First-principles data

Compound; System; Theory; Remark; Result
hydrogen adatom on the Ir(111) surface precovered with 2.5 hfac per nm²; 1.61 nm² cell, hfac: hexafluoroacetylacetonate; rev-vdW-DF2; -; "net QTAIM charge on the adsorbate -0.04 e; adsorption-induced work function change 0.00 eV; highest-frequency harmonic mode of the adsorbate 2164 cm-1"
CHCCCHCO adsorbed on Rh(100); -; rev-vdW-DF2; -; "net QTAIM charge on the adsorbate -0.88 e; ΔΦ upon adsorption (1 adsorbate per 1.16 nm²) -0.37 eV; highest-frequency harmonic mode of the adsorbate 3024 cm-1"
hexafluoroacetylacetone (enol) adsorbed on Si(100)-(2×1), with one F on each dimer atom; adsorbed without dissociation, 0.85/nm²; r²SCAN+rVV10; at best metastable, as a reacted form is lower in r2SCAN+rVV10; "net atoms-in-molecules (Bader) charge on the adsorbate -0.01 e; ΔE_vac on adsorption -0.35 eV"
cyclo-CCHCH(O)CHCH_ads at the Pt(111) surface; -; rev-vdW-DF2; -; "net QTAIM charge on the adsorbate -0.33 e; ΔΦ upon adsorption (1 adsorbate per 1.29 nm²) -0.75 eV; highest-frequency harmonic mode of the adsorbate 3098 cm-1"
H2O on F-precovered Mo(321) (10.8 F/nm²); surface cell area 1.11 nm²; rev-vdW-DF2; -; "net QTAIM charge on the adsorbate 0.05 e; adsorption-induced work function change -0.67 eV; highest-frequency harmonic mode of the adsorbate 3727 cm-1"
SiH3SiH2/CoSi(100) adsorption system (Co/Si-terminated, 4.3 PF3/nm² preadsorbed); surface cell area 1.17 nm²; rev-vdW-DF2; -; "net QTAIM charge on the adsorbate 0.03 e; adsorption-induced work function change -0.43 eV; highest-frequency harmonic mode of the adsorbate 2215 cm-1"
CHOH_ad on the ruthenium (0001) facet already bearing Cp ligands at a surface density of 1.3 nm⁻²; surface cell area 1.59 nm²; rev-vdW-DF2; an adsorbed state may be short-lived; "net QTAIM charge on the adsorbate -0.45 e; adsorption-induced work function change -0.14 eV; highest-frequency harmonic mode of the adsorbate 3487 cm-1"
SiCl4 adsorbed on Si-terminated PtSi(011) (axes b < a < c) precovered with 5.1 F per nm²; 1.58 nm² cell; rev-vdW-DF2; -; "net QTAIM charge on the adsorbate 0.02 e; adsorption-induced work function change -0.15 eV; highest-frequency harmonic mode of the adsorbate 596 cm-1"